DFT results

Crystal & Symmetry & Method & Result \\
\hline
huntite-type GdAl$_3$(BO$_3$)$_4$ & - & r²SCAN & avg. on-site spring constant k of Gd 222 N/m; avg. on-site spring constant k of Al 314 N/m; avg. on-site spring constant k of B 640 N/m; avg. on-site spring constant k of O 377 N/m \\
AgCuF$_3$ & P$\bar{1}$ & r²SCAN & avg. on-site spring constant k of Ag 50 N/m; avg. on-site spring constant k of Cu 232 N/m; avg. on-site spring constant k of F 92 N/m \\
Ca$_3$Al$_2$Si$_3$O$_{12}$ & Ia$\bar{3}$d & r²SCAN & avg. on-site spring constant k of Ca 179 N/m; avg. on-site spring constant k of Al 284 N/m; avg. on-site spring constant k of Si 700 N/m; avg. on-site spring constant k of O 301 N/m \\
YSc3(BO3)4 & P-1 & r²SCAN & avg. on-site spring constant k of Y 228 N/m; avg. on-site spring constant k of Sc 226 N/m; avg. on-site spring constant k of B 611 N/m; avg. on-site spring constant k of O 321 N/m \\
SmZrF$_7$ & P2$_1$/c & r²SCAN & avg. on-site spring constant k of Sm 267 N/m; avg. on-site spring constant k of Zr 474 N/m; avg. on-site spring constant k of F 116 N/m \\
KNa$_2$AuO$_2$ & Pnnm & r²SCAN & avg. on-site spring constant k of K 42 N/m; avg. on-site spring constant k of Na 63 N/m; avg. on-site spring constant k of Au 210 N/m; avg. on-site spring constant k of O 148 N/m \\
YVS$_3$ & Pnma & r²SCAN & avg. on-site spring constant k of Y 115 N/m; avg. on-site spring constant k of V 136 N/m; avg. on-site spring constant k of S 124 N/m \\
Sr$_2$Ti$_2$As$_2$OF$_2$ & I4/mmm & r²SCAN & avg. on-site spring constant k of Sr 99 N/m; avg. on-site spring constant k of Ti 159 N/m; avg. on-site spring constant k of As 114 N/m; avg. on-site spring constant k of O 192 N/m; avg. on-site spring constant k of F 78 N/m \\
Ba$_2$CuWO$_6$ & I4/mmm & r²SCAN & avg. on-site spring constant k of Ba 107 N/m; avg. on-site spring constant k of Cu 162 N/m; avg. on-site spring constant k of W 584 N/m; avg. on-site spring constant k of O 186 N/m \\
Zr$_2$Pt$_2$GaSb & I$\bar{4}$2d & r²SCAN & avg. on-site spring constant k of Zr 200 N/m; avg. on-site spring constant k of Pt 183 N/m; avg. on-site spring constant k of Ga 108 N/m; avg. on-site spring constant k of Sb 173 N/m \\
MgTiF6 & R-3 & r²SCAN & avg. on-site spring constant k of Mg 182 N/m; avg. on-site spring constant k of Ti 520 N/m; avg. on-site spring constant k of F 142 N/m \\
LiNbO3-type FeScO3 & R3c & r²SCAN+U & avg. on-site spring constant k of Fe 241 N/m; avg. on-site spring constant k of Sc 243 N/m; avg. on-site spring constant k of O 191 N/m \\
GaWMoO$_6$ & Pc & r²SCAN+U & avg. on-site spring constant k of Ga 242 N/m; avg. on-site spring constant k of W 502 N/m; avg. on-site spring constant k of Mo 424 N/m; avg. on-site spring constant k of O 236 N/m \\
RbNd$_2$CuS$_4$ & Cmcm & r²SCAN & avg. on-site spring constant k of Rb 35 N/m; avg. on-site spring constant k of Nd 127 N/m; avg. on-site spring constant k of Cu 50 N/m; avg. on-site spring constant k of S 102 N/m \\
Sr$_2$Zn$_2$O$_2$TeS & P3m1 & r²SCAN & avg. on-site spring constant k of Sr 106 N/m; avg. on-site spring constant k of Zn 125 N/m; avg. on-site spring constant k of O 148 N/m; avg. on-site spring constant k of Te 114 N/m; avg. on-site spring constant k of S 86 N/m \\
MgSnO$_3$ & R3c & r²SCAN & avg. on-site spring constant k of Mg 174 N/m; avg. on-site spring constant k of Sn 422 N/m; avg. on-site spring constant k of O 221 N/m \\